| Formula | Symmetry | Case | Functional | Density of states within about 0.2 eV of the Fermi level [states/eV per atom] |
|---|---|---|---|---|
| Si2CGe | P3m1, No. 156 | +0.8% equibiaxial strain in (0001) | HSEsol+SOC | 0.137 |